First-principles data

Calculations on Al3Ir2Ti (P-3m1) with MACE-MPA-0 (machine-learned potential) (remark: without LO-TO splitting) yield a highest-frequency Γ mode without LO–TO splitting of 294 cm-1.